Simulation summary

* OsVNa<sub>2</sub>O<sub>6</sub> (R-3): CHGNet 0.3.0 (machine-learned potential) lowest zone-center optical phonon frequency (negative if imaginary) 30.85 cm-1
* Be<sub>2</sub>SbI (P3m1): PBE+D3(BJ) lowest zone-center optical phonon frequency (negative if imaginary) 43.74 cm-1
* WMoSe<sub>6</sub> (P4mm): PBE lowest zone-center optical phonon frequency (negative if imaginary) -86.85 cm-1
* ZnSiN<sub>2</sub> (P3m1), at 3 GPa: PBE lowest zone-center optical phonon frequency (negative if imaginary) 162.2 cm-1
* 2H-Ge, +0.8% uniaxial strain along [11-20]: PBEsol lowest zone-center optical phonon frequency (negative if imaginary) 45.22 cm-1
* GeSi<sub>3</sub> (Pmn2<sub>1</sub>), +0.75% biaxial strain in the (001) plane: Tersoff (force field) lowest zone-center optical phonon frequency (negative if imaginary) 134.3 cm-1
* KCsGe<sub>2</sub>Br<sub>6</sub> (Pm): PET-OMAD-S (machine-learned potential) lowest zone-center optical phonon frequency (negative if imaginary) 12.65 cm-1
* SiGe (Imm2), -2% biaxial strain in the (001) plane: SevenNet-0 (machine-learned potential) lowest zone-center optical phonon frequency (negative if imaginary) 71.89 cm-1